Calculated properties

When ScAg6Zn8 (R-3) is calculated with r²SCAN, the electronic density of states at the Fermi level N(E$_F$) is 0.29 per eV per atom.